Computed values

Rb2CdPb [Cmcm, orthorhombic], neutral Rb(i) center, 32-atom cell, chemical potentials of the pure elements by PET-OMat-S+D3(BJ) (machine-learned potential) -> defect formation enthalpy ΔH_f 0.86 eV